Simulation summary

Calculations on a Se substitutional paired with Cl in an interstitial position in diamond cubic Si (charge +1, Cs symmetry) with PBEsol at r²SCAN's lattice yield a Cl–Si bond length at the defect (64-site supercell, single k-point) of 2.091 Å.

With r²SCAN+rVV10, we obtain for a Cl atom (in ClHSi; bonded to Si) of the adsorbed product of the step O-H* + O-SiHCl2* → (O)2SiHCl* + HCl (earlier: SiHCl3 binds at O-H and loses Cl as HCl) on hydroxylated α-Al2O3 (0001) facet with bridge-bonded OH at a surface concentration of 15.3/nm² (coverage 0.73 per nm²) (remark: the product may have lower forms) a d(Cl–Si) of 2.10 Å and a vertical offset Δz from the highest non-H atom of the pre-adsorption surface of 2.6 Å.